Calculated properties

Q: What does r2SCAN give for Y3Cu2Ga in P-3m1?
A: The density is 5.95 g/cm³, the energy above competing phases is 42 meV/atom, the cohesive energy is 4.21 eV/atom and the states at Fermi level is 0.54 per eV per atom.

As measured, AgAlS2 (I-42d) has a density of 3.94 g/cm³ (chalcopyrite).
Q: What does r2SCAN give for chalcopyrite AgAlS2 in I-42d?
A: The density is 3.90 g/cm³, the energy above competing phases is -80 meV/atom and the cohesive energy is 4.00 eV/atom.

Q: What does r2SCAN+rVV10 give for Pd3Sn2Sb in Cmcm?
A: The density is 9.40 g/cm³, the energy above competing phases is 5 meV/atom, the cohesive energy is 4.34 eV/atom and the states at Fermi level is 0.48 per eV per atom.

Q: What does revTPSS give for beta′-AgZn in Pm-3m?
A: The density is 9.54 g/cm³ and the states at Fermi level is 0.24 per eV per atom.